First-principles data

MN15-L run on silver aluminum sulfide (AgAlS₂) in P3m1 finished: median ħω of optical transitions = 6.800 eV
HSE06 run on Mg3BN3 in P4/mmm finished: median ħω of optical transitions = 8.684 eV
r2SCAN+D3(BJ) run on Ba₂MgH₆ in P3̄m1 finished: median ħω of optical transitions = 6.562 eV
HSE12 run on ZnSe in C222 finished: median ħω of optical transitions = 5.924 eV
HSE06 run on NaSbSe₂ in C2/m finished: median ħω of optical transitions = 3.923 eV
r²SCAN run on BaGa₂B₂O₇ in R32 finished: median ħω of optical transitions = 11.64 eV
SCAN+rVV10 run on La3AgO6 in P2/m finished: median ħω of optical transitions = 6.938 eV
r2SCAN+rVV10 run on ZrFe₂Sn in Fm3̄m finished: median ħω of optical transitions = 2.208 eV
HSE06 run on ordered Sr₀.₅Ca₀.₅ZrO₃ in Pmn2₁ finished: median ħω of optical transitions = 10.14 eV
HSE06 run on SrPbBaBN₃ in I4/mmm finished: median ħω of optical transitions = 4.681 eV
rSCAN run on ullmannite-type IrSbSe in P213 finished: median ħω of optical transitions = 3.829 eV
PBEsol run on SrYCuSeTe₂ in Cmcm finished: median ħω of optical transitions = 3.737 eV
PBEsol run on ordered Zn₀.₂₅Cd₀.₇₅Se in Amm2 finished: median ħω of optical transitions = 4.505 eV, mixing energy relative to ZnSe and CdSe in the P42/mnm structure = 11.55 meV per atom
HSE06+BSE run on cadmium pyrotantalate (Cd₂Ta₂O₇) in C2/m finished: median ħω of optical transitions = 8.095 eV
HSE06+D3 run on WSSe in Pnnm finished: median ħω of optical transitions = 5.471 eV
GW (G0W0 from PBEsol) run on OsGe in P213 finished: median ħω of optical transitions = 3.195 eV
PBEsol run on corundum-type indium oxide finished: median ħω of optical transitions = 6.989 eV
PBEsol run on Na₂Li₂HfO₄ in P1̄ (remark: doubtful: it relaxed to a cell whose proportions differ from the given one's by over 8%) finished: median ħω of optical transitions = 8.325 eV
HSE06 run on FeOs₃In₁₂ in Amm2 finished: median ħω of optical transitions = 3.482 eV
PBEsol run on ordered ZrMo₀.₅W₁.₅O₈ in P1 finished: median ħω of optical transitions = 6.337 eV, mixing energy relative to ZrMo₂O₈ and ZrW₂O₈ in the C2/c structure = 2.678 meV per atom
r²SCAN run on HgPH₃ in P2₁/m finished: median ħω of optical transitions = 4.756 eV
evGW0@PBEsol run on BiSbOS₂ in Cmc2₁ finished: median ħω of optical transitions = 4.471 eV
AM05 run on KAlS2 in C2/c finished: median ħω of optical transitions = 7.074 eV
Hartree-Fock run on AgAlSnSe4 in Imma finished: median ħω of optical transitions = 11.46 eV
TASK run on AlB₃N₂P₂ in Cm finished: median ħω of optical transitions = 7.053 eV
rev-vdW-DF2 run on ordered AlTe₀.₂₅Se₀.₂₅S₀.₅ in Cm finished: median ħω of optical transitions = 4.926 eV
PBEsol run on ordered Na₀.₅Li₀.₅TiIrSn in P4̄m2 finished: median ħω of optical transitions = 2.749 eV, mixing energy relative to LiTiIrSn and NaTiIrSn in the F4̄3m structure = 7.919 meV per atom
LAK run on B2CS in I-42d finished: median ħω of optical transitions = 8.029 eV
HSE06 run on CuBC4N4 in P-43m finished: median ħω of optical transitions = 9.537 eV
revM06 run on CuGaBr4 in C2 finished: median ħω of optical transitions = 11.10 eV
MS1 run on ordered SrGaTa₀.₅Nb₀.₅O₅ in P1̄ finished: median ħω of optical transitions = 8.316 eV
HSE06 run on wurtzite beryllium selenide finished: median ħω of optical transitions = 7.546 eV